Compound; Space group; Method; Calculated bandgap [eV]
antimony oxysulfide (Sb₂OS₂); Cmc2₁; vdW-DF-cx; 0.41
GaAl₅As₄Sb₂; Cm; WC; 0.00